Computed values

Within SG4, the point defect Ta_Nb (next to 3 Hf, 3 Mo and 6 Nb) in trigonal Mo₃Nb₂Hf₃C₄ (space group P3m1) (16.7% Ta) is found to have a density of electronic states g(E) within roughly 0.4 eV on either side of the Fermi level of 0.694 states/eV per atom.
The neutral point defect Pd_P (4-fold site) in tetragonal GaPd₇Ca₂P₃ (space group I-4m2) (26-atom cell) was studied in r2SCAN, where its density of electronic states g(E) within roughly 0.4 eV on either side of the Fermi level equals 0.401 states/eV per atom.
tetragonal FeHf₄Si (space group P4/mcc) was studied in mBEEF, where its density of electronic states g(E) within roughly 0.4 eV on either side of the Fermi level equals 0.966 states/eV per atom.
Within HSE06, tetragonal Ta₂ZrN (space group P4/nmm) is found to have a density of electronic states g(E) within roughly 0.4 eV on either side of the Fermi level of 0.447 states/eV per atom.
hexagonal Ir₃Cr (space group P6₃/mmc) was studied in PBEsol+SOC, where its density of electronic states g(E) within roughly 0.4 eV on either side of the Fermi level equals 0.844 states/eV per atom, its largest single-site spin moment (m_max) equals 0.966 μB and its highest atom-resolved orbital moment mL in absolute value equals 0.063 μB.
The neutral point defect Pd_La (12-fold site) in tetragonal Pd₅La₂Ge₂ (space group P4/mmm) (36-atom cell) was studied in PBEsol, where its density of electronic states g(E) within roughly 0.4 eV on either side of the Fermi level equals 0.548 states/eV per atom.
cubic SnZr₃ (space group Pm-3m) was studied in BLYP, where its density of electronic states g(E) within roughly 0.4 eV on either side of the Fermi level equals 1.332 states/eV per atom.
Within PBEsol, a neutral Ti vacancy in TiPtAl (space group P63/mmc) (36-atom cell) is found to have a density of electronic states g(E) within roughly 0.4 eV on either side of the Fermi level of 0.704 states/eV per atom.